Simulation summary

With DFT (PBE), we obtain for BaAl2SnO6 (R3) an electron effective mass m* of 0.31 m_e.